Computed values

Compound  Symmetry  Theory  Mean atomic volume [Å^3/atom]
Pd5SnSe2  I4/mmm, tetragonal  r2SCAN+D3(BJ)-ATM  18.1